Computed values

| crystal | system | method | shortest adsorbate–surface S–Ti distance [Å] |
|---|---|---|---|
| MeSH adsorbed on bare TiN(100) | coverage 0.86 per nm², intact | vdW-DF2 | 2.78 |